With r2SCAN (VASP), we obtain for As on Si's site at the single Shockley stacking fault (3,1) on (0001) in SiC (P63mc) (4H polytype, Zhdanov numbers counted towards the Si face, charge +1, relative to its hexagonal site in the bulk on the polar fault's lower-energy side) (remark: not checked against measurements; uncertain by about 0.005 eV from the potential step across the fault) a segregation energy E_seg (negative if favorable) in locally cubic stacking, 0.9 Å from the fault center on the anion-face side of 0.026 eV, a relative energy of the site with local hexagonal stacking 1.6 Å from the fault midplane on the cation-face side of 0.073 eV, a segregation energy E_seg (negative if favorable) in locally cubic stacking, 3.5 Å from the fault center on the anion-face side of 0.000 eV, a relative energy of the site with local hexagonal stacking 4.1 Å from the fault midplane on the cation-face side of 0.047 eV and a segregation energy E_seg (negative if favorable) in locally cubic stacking, 13.5 Å from the fault center on the anion-face side of 0.001 eV.
With HSE06 on r2SCAN geometries (VASP), we obtain for S on P's site at the coherent twin boundary on (111) in GaP (F-43m) (a rotation twin, charge +1, relative to its site in the bulk on the polar fault's lower-energy side) (remark: not checked against measurements; uncertain by about 0.005 eV from the potential step across the fault) a relative energy of the site with local hexagonal stacking 1.2 Å from the fault midplane on the cation-face side of -0.017 eV and a segregation energy E_seg (negative if favorable) in locally cubic stacking, 2.0 Å from the fault center on the anion-face side of 0.003 eV.
Calculations on Ga on Ge's site at the intrinsic stacking fault on (111) in Ge (Fd-3m) (charge -1, relative to its site in the bulk) with PBEsol on rescaled r2SCAN geometries (VASP) (remark: not checked against measurements) yield an E_site at d = 0.4 Å from the fault center (hexagonal layer) of 0.026 eV and an E_site at d = 2.9 Å from the fault center (hexagonal layer) of 0.010 eV.
With r2SCAN (VASP), we obtain for B_Ga at the (111) CTB in AsGa (F-43m) (rotational twin, 0 charge state, energy at its bulk site set to zero) (remark: not checked against measurements) a site energy at 1.2 Å from the fault center toward the anion face (hexagonal stacking) of 0.047 eV, a segregation energy in a cubic-stacked layer 2.0 Å from the fault centre towards the cation face of -0.009 eV, a segregation energy E_seg (negative if favorable) in locally cubic stacking, 4.5 Å from the fault center on the anion-face side of 0.006 eV and a segregation energy in a cubic-stacked layer 5.3 Å from the fault centre towards the cation face of -0.002 eV.